DFT results

1. c-In$_{2}$O$_{3}$, Os at the In position, charge +1, spin 1, on the In site with 6 O at a mean 2.18 Å, about Ci symmetry, nucleus: In with 6 O at 2.12 to 2.22 Å, 3.83 Å from the atom with the most spin, mean of 4 alike: HSE indium-115 quadrupole coupling constant eQV_zz/h -123 MHz, nuclear quadrupole coupling asymmetry η 0.60, local spin population from Voronoi analysis 0.001 electrons, s contribution to the site's PAW-sphere spin magnetisation 0.001 electrons